First-principles data

crystal	space group	system	theory	result	experiment
BiSbSe4Tl2	C2/m, no. 12	-	PET-OMat-S (machine-learned potential)	formation energy -0.40 eV/atom	-
Al2CO	P-6m2, no. 187	-	HSE06@PBE	theoretical smallest direct gap 2.826 eV	-
AuH4CoO4	P-1	sheet, 2 layers	rVV10	ionization energy 3.62 eV	-
MoS4W	C2/m, no. 12	2D sheet, number of layers: 1	LDA	ionization energy 6.08 eV	-
Ge2BiSbTe5	R3m	Cu substituting for Ge (site 1 of 2), 12.5% Cu	LDA	theoretical gap between filled and empty levels 0.000 eV	-
Al2AsGaSb2	P1, no. 1	neutral native Al interstitial (Al_i), calculated in a cell of 24 atoms	PBE+D4	theoretical gap between filled and empty levels 0.000 eV	-
rhombohedral BaTiO3	R3m	In substituting for Ti, 1 in 7	rSCAN	theoretical widest gap near the Fermi level 2.803 eV; theoretical gap between filled and empty levels 0.000 eV	undoped BaTiO3 (tetragonal, P4mm): band gap = 3.3 eV
AlInO3	R3c, no. 161	-	mBJ	hole mass (harmonic mean over directions) 3.024 m_e	-